Calculated properties

* Ba3O2Br [P21/m]: DFT-r2SCAN elastic shear modulus 10 GPa, Young's modulus 26 GPa
* Hf7TcO16 [Fm-3m]: r²SCAN0 formation enthalpy -3.50 eV per atom